* Rh4NiPtAl6 (C2/m): r²SCAN θD from elastic constants 460.8 K
* Zr8OsRu (P-1), -1.6% strain applied along the [001] axis: r²SCAN average DOS within approximately ±0.2 eV of the Fermi level 0.993 states/eV per atom, strain energy per atom 2.871 meV/atom, uniaxial normal stress (compression negative) -2.969 GPa
* silicon monoselenide (F-43m): RPA@r2SCAN heat of formation 0.56 eV per atom
* LaAlTiO5 (C2/c): r²SCAN calculated density 4.876 g cm⁻³, mean distance to the closest neighbouring atom 1.883 Å, a-axis lattice constant 6.817 Å, lattice constant b 8.977 Å, lattice parameter c 7.088 Å, conventional unit cell angle β 112.7 °
* LiAgSiSSe2 (P21): GGA-PBEsol median optical transition energy E_med 5.085 eV
* Li3MgO (Pm-3m): OFR2 average volume per atom 13.5 Å3/atom
* Ca2SnTe3 (P-3m1): SCAN harmonic mean of the directional hole effective masses 0.331 m_e
* Co3AlCu3 (Imm2): PET-OMat-S (machine-learned potential) (remark: without LO-TO splitting) highest Γ-point phonon frequency 302 cm⁻¹
* Pb4Mg2Se5Te (P-3m1), under biaxial strain of -1.2% in the (11-20) plane: GGA-PBEsol computed electronic band gap 0.17 eV
* TiNiGa (P-62m): optB88-vdW average DOS within approximately ±0.2 eV of the Fermi level 0.674 states/eV per atom
* C18H12ClN3O3 (P-1), under 2 GPa: HSE06+D3(BJ) (remark: doubtful: the cell isn't fully relaxed; without LO-TO splitting) highest Γ-point phonon frequency 3326 cm⁻¹
* Hf4Ru5Li (P4/mmm): GGA-PBEsol bulk modulus K 187 GPa